DFT results

[rev-vdW-DF2] CH₃C(C)CHC(C)C/Ru(0001): shortest bond from adsorbate C to surface Ru = 1.97 Å, longest C-C bond length within the adsorbate = 1.51 Å